[DFT (PBEsol)] trigonal ordered Ta₀.₅Nb₀.₅VC (#156): volume = 12 Å³ per atom
[r2SCAN+SOC] tetragonal Ru₄NbTi₃ (#123) (remark: doubtful: it includes the strain energy of another functional's geometry): formation energy from the elements = -0.7 eV/atom
[DFT (PBEsol)] TiTa5C3 (R3): near-Fermi-level density of states (DOS, window half-width ≈ 0.2 eV) = 0.530 states/eV per atom, Voigt–Reuss–Hill shear modulus = 93.41 GPa, modulus of elasticity (Hill average) = 249.1 GPa, single-crystal elastic constant C11 = 484.7 GPa, single-crystal elastic constant C12 = 137.1 GPa, single-crystal elastic constant C13 = 123.8 GPa
[DFT (PBEsol)] In3AlP3As (R3m) (remark: without LO-TO splitting): highest-frequency Γ mode without LO–TO splitting = 425 cm-1